Crystal  System  Method  Remark  Energy of the final state relative to the neutral dangling bond alone and NH3 in the gas [eV]
Si dangling bond back-bonded to three Si atoms near the Al2O3/Si(001) interface  0.5 Å into the Si from interface 2, the lower (001) face of Si against Al2O3, total charge 0, reaction: Si• + NH3 → Si-NH2 + H  r2SCAN  one path at one site in one model; the bonds that change differ from those named; the end is hardly a minimum; the products have a lower arrangement; not checked against measurements  0.53